DFT results

Within r2SCAN+rVV10, a ferroelectric Pca2_1 Hf0.5Zr0.5O2(001) film sandwiched between O-terminated IrO2(100) electrodes under short-circuit conditions (8 cation planes thick, ordered alloy, rutile IrO2 strained to fit the film, abrupt single-domain model, polarization counted from cubic fluorite, with 1/2 O removed and 1/2 F added for each outermost cation at its top interface, polarized toward the top interface, planes counted from the interface that the polarization points away from) (remark: not checked against measurements; an electrode reconstructed; the film became distorted at an interface) is found to have a Fermi-level density of states of cation layer 7 of 0.0017 per eV per cation and a Fermi-level density of states of cation layer 8 of 0.034 per eV per cation.
a shorted capacitor of polar (Pca21) ZrO2 (001) between N-ended TiN(111) electrodes (8 cation planes thick, rock-salt TiN strained to fit the film, abrupt single-domain model, polarization counted from cubic fluorite, planes counted from the interface that the polarization points away from) was studied in r2SCAN+rVV10 (remark: not checked against measurements; an electrode reconstructed), where its Fermi-level density of states of cation layer 7 equals 0.00018 per eV per cation and its Fermi-level density of states of cation layer 8 equals 0.0029 per eV per cation.
Within r2SCAN+rVV10, wurtzite Al0.86Sc0.14N(0001) sandwiched between short-circuited N-terminated WN(0001) electrodes (8 cation planes thick, ordered alloy with zigzag chains of the rarer cation, NiAs-type WN strained to fit the film, abrupt single-domain model, planes counted from the interface that the polarization points away from) (remark: not checked against measurements; an electrode reconstructed) is found to have a Fermi-level density of states of cation layer 7 of 0.0017 per eV per cation and a Fermi-level density of states of cation layer 8 of 0.0028 per eV per cation.
a shorted capacitor of polar (Pca21) HfO2 (001) between Mo(110) electrodes (8 cation planes thick, bcc Mo strained to fit the film, abrupt single-domain model, polarization counted from cubic fluorite, with 1/2 O removed for each outermost cation at its top interface, polarized toward the top interface, planes counted from the interface that the polarization points away from) was studied in r2SCAN+rVV10 (remark: not checked against measurements), where its Fermi-level density of states of cation layer 7 equals 0.023 per eV per cation and its Fermi-level density of states of cation layer 8 equals 0.30 per eV per cation.
a short-circuited Cr(110)/HfO2(001)/Cr(110) capacitor with a polar Pca2_1 film (8 cation planes thick, bcc Cr strained to fit the film, abrupt single-domain model, polarization counted from cubic fluorite, planes counted from the interface that the polarization points away from) was studied in r2SCAN+rVV10 (remark: not checked against measurements; the electrode is strained by up to 5.4%), where its Fermi-level density of states of cation layer 7 equals 0.0085 per eV per cation and its Fermi-level density of states of cation layer 8 equals 0.17 per eV per cation.
a w-Al0.67Sc0.33N(0001) capacitor (Mo(110) electrodes, shorted, V = 0) (8 cation planes thick, ordered alloy with zigzag chains of the rarer cation, bcc Mo strained to fit the film, single domain, with Ga in place of all the outermost cations at its top interface, polarized toward the top interface, planes counted from the interface that the polarization points away from) was studied in r2SCAN+rVV10 (remark: not checked against measurements), where its Fermi-level density of states of cation layer 7 equals 0.013 per eV per cation and its Fermi-level density of states of cation layer 8 equals 0.076 per eV per cation.